First-principles data

MS2 predicts that Ba<sub>4</sub>LiZn<sub>3</sub>Ge<sub>4</sub> in I-42m, tetragonal (remark: doubtful: it includes the strain energy of another functional's geometry) has a heat of formation of -0.51 eV/atom.

r2SCAN meta-GGA gives ScZrSnN in P-6m2, hexagonal a heat of formation of -1.35 eV/atom.